DFT results

DFT-r2SCAN predicts that a (11-20) slab of SmCo4Cu in P-6m2 has a surface energy of 1.76 J/m².
DFT-r2SCAN predicts that the (110) surface of Fe3Ir2 in C2/m has a surface energy of 2.57 J/m².
DFT-r2SCAN gives a (21-30) slab of alpha-Si3N4 (remark: may be polar) a surface energy of 2.97 J/m². In experiments on Si3N4 (phase not stated), the mean surface energy is 1.8 J/m² (clean powder surface).
r2SCAN+rVV10 predicts that the (110) surface of MgCr2S4 in Fd-3m (remark: may be polar) has a surface energy of 1.21 J/m².